Within r2SCAN meta-GGA, hexagonal MgNb₂B₆ (#191) is found to have a ΔH_f of -0.60 eV atom⁻¹.
NaTcP2 (P63/mmc) was studied in r2SCAN meta-GGA, where its ΔH_f equals -0.55 eV atom⁻¹.
Within r2SCAN meta-GGA, Fe2RhPt (I4/mmm) is found to have a ΔH_f of -0.28 eV atom⁻¹.
SiPCl (Pnnm) was studied in r2SCAN+D4, where its ΔH_f equals -0.70 eV atom⁻¹.